pristine (001) facet of m-HfO<sub>2</sub>, F atom (bonded to 2 Hf of the surface) of reacted WF6 (split into F5OW (with O from the slab, on Hf) and F (on Hf)), coverage = 0.95/nm2; r2SCAN on r2SCAN+rVV10 geometries (remark: the surface is metastable, as it has a lower form; other products may be lower); Bader charge of F (ground state): -0.75 e; Bader charge of F (with the core hole, counting its charge): 0.00 e; adsorbate's gain of Bader electrons with the core hole (which overstates the charge transfer): 0.29
dried a-SiO<sub>2</sub> with strained, exposed Si atoms and 1.4 free OH groups per nm², F atom (in FXe; bonded to Xe; accepting an H bond from O) of reacted XeF2 (split into FXe (on O) and F (on Si)), coverage = 0.69/nm2; r2SCAN on r2SCAN+rVV10 geometries (remark: one small patch, and a learned potential made the glass; the surface is metastable, as it has a lower form; other products may be lower); Bader charge of F (ground state): -0.64 e; Bader charge of F (with the core hole, counting its charge): 0.02 e; adsorbate's gain of Bader electrons with the core hole (which overstates the charge transfer): 0.35
(0001)-oriented α-Al<sub>2</sub>O<sub>3</sub> with its surface hydroxylated to 15.3 bridging OH per nm², F atom (bonded to 2 Al of the surface) of reacted SnF4 (split into F3HOSn (with OH from the slab, on O) and F (on Al)), coverage = 0.73/nm2; r2SCAN on r2SCAN+rVV10 geometries (remark: other products may be lower); Bader charge of F (ground state): -0.89 e; Bader charge of F (with the core hole, counting its charge): -0.07 e; adsorbate's gain of Bader electrons with the core hole (which overstates the charge transfer): 0.16
2×1-reconstructed Si(100) slab with both atoms of every dimer singly F-terminated, surface F atom (bonded to In of the adsorbate; 1.1 Å below the adsorbate-free surface's top heavy atom) beside reacted InMe3 (split into C2H6FIn (with F from the slab, with no bond to the surface) and CH3 (on Si)), coverage = 0.85/nm2; r2SCAN on r2SCAN+rVV10 geometries (remark: other products may be lower); Bader charge of F (ground state): -0.80 e; Bader charge of F (with the core hole, counting its charge): -0.06 e